Computed values

The reaction O-Si(nPr)(OMe)2* + H → O-Si(nPr)(OMe)* + MeOH (ligand's removal by a hydrogen atom; following O-H* + Si(nPr)(OMe)3 → O-Si(nPr)(OMe)2* + MeOH; the grafted Si is bonded to one O of the surface) on low-cristobalite SiO2(101) with 4.9 single silanol groups per square nanometre (in-plane supercell area 1.63 nm²) was studied in r2SCAN+rVV10, where its zero-point vibrational energy (ZPVE) correction to the barrier height, measured from the adsorbed state equals 0.08 eV, its ZPE contribution to the saddle-point energy relative to the separated reactants equals 0.11 eV, its ΔZPE_ads before reaction equals 0.03 eV and its zero-point vibrational energy (ZPVE) correction to the reaction energy between separated reactants and separated products equals 0.20 eV. a Pca2_1 HfO2 (011) slab in vacuum (8 cation layers) (polar axis c, in-plane lattice relaxed, with areas as cut, with 1 × (OH⁻ added on the positive face and H⁺ added on the negative face) per 37 Å² cell) was studied in r2SCAN+rVV10 (remark: not checked against measurements), where its ⟨q_Bader⟩ of cations in cation layer 7 (numbered from the surface that P points to) equals 2.67 e and its ⟨q_Bader⟩ of cations in cation layer 8 (numbered from the surface that P points to) equals 2.61 e. Within DD-r2SCAN, Ag on Si's site in 4H-SiC (space group P63mc) (on the hexagonal site of Si, net spin 1 μB at charge -2 and 0 μB at charge -3, in a metastable form at charge -3) (remark: such values missed their lab check) is found to have a relaxation energy in charge state -2, from the equilibrium geometry of charge state -3 of 0.27 eV, a mean number of phonons emitted (Huang–Rhys factor) on relaxing in charge state -2 from the charge -3 geometry of 3.6, an effective phonon frequency ħΩ for charge state -2 in the -2/-3 configuration coordinate diagram of 64 meV, a relaxation energy in charge state -3, from the equilibrium geometry of charge state -2 of 0.28 eV, a mean number of phonons emitted (Huang–Rhys factor) on relaxing in charge state -3 from the charge -2 geometry of 3.6 and an effective phonon frequency ħΩ for charge state -3 in the -2/-3 configuration coordinate diagram of 67 meV. Within ωB97M-V//ωB97X-D3(BJ), the gas-phase ion-pair formation e⁻ + Ru(dmae)2 → Ru(dmae)⁺ + dmae⁻ + e⁻ (dmae: 2-dimethylaminoethoxo) (remark: not checked against measurements; a ground state's spin is unsure) is found to have a thermochemical reaction threshold ΔE(0 K) of 9.10 eV. Within r2SCAN-D4//ωB97X-D3(BJ), gaseous NsBu2 (name: di-sec-butylaminyl radical) (remark: this method's mean absolute error is over its lab check's limit) is found to have an adiabatic electron affinity of 0.74 eV. An O atom (bonded to 3 In and 1 Zn at 2.12 to 2.34 Å) in amorphous In-Ga-Zn-O (In:Ga:Zn = 2:2:1) (defect-free quenched configuration #2) was studied in HSE06 on r2SCAN geometries (remark: such values missed their lab check; a learned potential made the glass), where its C_Q(¹⁷O) equals -2.86 MHz. Within PBEsol ΔSCF on HSE06 geometries, an O atom (bonded to 2 Si at 1.62 to 1.66 Å with an angle of 142°; 3.3 Å from the defect's centre; 0.9 Å into the amorphous SiO2 from the interface) at a Si dangling bond (backed by three Si, a centre of the Pb family) (charge 0; spin moment 1 μB; 0.8 Å into the Si from the interface) in a stack of SiO2/Si(110) (remark: atoms' shifts narrowly missed their lab check; one small model of the interface; the mean of any spin-split line) is found to have an oxygen 1s binding energy minus its average over the interior of the amorphous SiO2 lacking the defect of -0.92 eV. A surface Sn atom (bonded to 5 O, and to Cl of the adsorbate; 1.3 Å below the adsorbate-free surface's top heavy atom) beside the adsorbed product of the step HfCl4 → HfCl3* + Cl* on clean rutile SnO2(110) (adsorption density 0.78 nm⁻²) was studied in HSE06 ΔSCF on r2SCAN+rVV10 geometries (remark: its lab check passed, but had no case like this; its calibration, in a metal, may not carry over; the product may have lower forms), where its Sn 3d5/2 binding energy (referenced to the vacuum level of the adsorbate-free surface, calibrated to one measured line) equals 493.40 eV. the gas-phase dissociation AuCl(C2H4) → Au(C2H4) + Cl was studied in ωB97M-V//ωB97X-D3(BJ) (remark: not checked against measurements), where its bond dissociation energy (BDE) at 0 K equals 4.51 eV. the dissociation of adsorbed CH3N(CH2)CHC(CH2)O into adsorbed CH2N(CH2)CHC(CH2)O and H on Cu(111) was studied in optB88-vdW//rev-vdW-DF2 (remark: not checked against measurements), where its reaction energy at infinite separation of the adsorbed species equals 0.64 eV. MoCp(CO)(NO) adsorbed on Mo(111) was studied in RPBE//rev-vdW-DF2 (remark: the same calculation in rev-vdW-DF2 missed its lab check), where its formation energy with Mo(s), CH4(g), H2O(g), NH3(g) and H2(g) as reference species equals 7.96 eV. The band of the bend of OH bonded to two Al and Hf (the 3rd highest in wavenumber of 3 such; 2 modes per cell) at the reacting site after the step O-H* + Hf(OMe)4 → O-Hf(OMe)3* + MeOH on hydroxylated α-Al2O3(0001), with 15.3 bridging OH per nm² (1.4 nm² cell) was studied in rev-vdW-DF2 (remark: such values missed their lab check in r2SCAN+rVV10; the product may have lower forms; less sure, as it couples to atoms that were held), where its intensity-weighted average harmonic wavenumber equals 801 cm^-1. Within a collision-limit estimate on ωB97M(2)//PBE0-D3(BJ), the gas-phase reaction [Zn(OMe)2]2 → 2 Zn(OMe)2 (remark: not checked against measurements) is found to have a log10 of the upper limit to the high-pressure-limit rate constant (s⁻¹) at 200 °C of -0.6, a log10 of the upper limit to the high-pressure-limit rate constant (s⁻¹) at 300 °C of 2.7 and a log10 of the upper limit to the high-pressure-limit rate constant (s⁻¹) at 400 °C of 5.0. the gas-phase reaction HfHCl3 → HfHCl2 + Cl was studied in PBE0-D3(BJ) (remark: not checked against measurements), where its bond dissociation enthalpy (BDE) at 298 K equals 518.4 kJ/mol and its molar reaction entropy Δ_rS_m at 298 K and 1 bar equals 144 J/(mol K). Within HSE06, substitutional Si on the Te site in 2H-MoTe2 (space group P63/mmc, no. 194) (remark: a lower state may be missing) is found to have a (0/-1) level relative to the valence band maximum of 1.04 eV and a (0/-1) level's depth below the conduction band minimum of 0.17 eV. An In atom (bonded to 5 O; to 6 O without the defect; 2.35 Å from the defect) at an O vacancy (charge +2; the missing O was bonded to 3 In and 1 Zn; nearest metals In at 2.4 Å, In at 2.4 Å, In at 2.4 Å, Zn at 2.9 Å and In at 3.2 Å) in amorphous In-Ga-Zn-O (In:Ga:Zn = 3:1:2) was studied in LAK on r2SCAN geometries (remark: such values missed their lab check, which had only other elements; a learned potential made the glass), where its ¹¹⁵In NMR quadrupolar coupling parameter C_Q equals -247 MHz.